Computed values

compound & case & theory & remark & result \\
\hline
outward migration of F at the C54-phase TiSi$_2$(131) surface with mixed Si/Ti termination & axes a < b < c, the most weakly bound atom of an adsorbed layer of 5.4 F atoms/nm² (4 per cell), with the others left on the surface, from its most stable site 2.15 to 4.3 Å deep to that up to 2.15 Å deep & rev-vdW-DF2 & not checked against measurements; metastable, as a structure with a displaced host atom lies lower; the saddle leads to a state with a displaced host atom & E$_a$ (overall, without ZPE) 1.20 eV; zero-point energy (ZPE) contribution to the activation barrier -0.01 eV; pre-exp. factor (300 °C) 4.9e+12 s⁻¹ \\
hydroxylated beta-Ga$_2$O$_3$ (010) surface with 5.8 terminal and 5.8 bridging OH groups per square nanometre & reaction O-H* + SnMe(NMe2)3 → O-SnMe(NMe2)2* + HNMe2 (first ligand exchange), surface cell area 1.37 nm² & r2SCAN+rVV10 & this method missed its lab check on barriers; a barrierless path may exist; the path ends above the lowest product, and the step's own rise may be far lower & effective energy barrier including the desorption step (largest climb from any state to any later state) 1.12 eV \\
N out-diffusion at Si-terminated ZrSi$_2$(021) & c < a < b setting, N overlayer of 4.9 nm⁻² (3/cell), least-bound adatom moving from its lowest-energy site at 2.58–5.16 Å depth to its lowest-energy site at ≤ 2.58 Å, the rest remaining on the surface & r2SCAN+rVV10 on rescaled rev-vdW-DF2 geometries & not checked against measurements; a lower route may have been missed & E$_a$ (overall, without ZPE) 0.60 eV \\
O diffusion toward the bulk at the Sc-terminated ScSi(010) surface & axis convention c < a < b, Γ_O = 5.2 nm⁻² (3 atoms per cell), only the most weakly bound adatom moves, most stable surface site → most stable site 0–2.15 Å deep & r2SCAN+rVV10 on rescaled rev-vdW-DF2 geometries & not checked against measurements & E$_a$ (overall, without ZPE) 0.99 eV \\